According to r2SCAN, Mo at the Σ11 (113) symmetric tilt boundary about [1-10] in fcc Ir (substituting for Ir, 1.17 solute atoms per nm²) (remark: the solute's site lies off the boundary plane) has a d_min(Mo-Ir) of 2.64 Å, a Q_Bader of solute Mo of 1.23 e and an extra boundary-normal displacement of the grains compared with the clean boundary (positive = expansion) of 0.00 Å.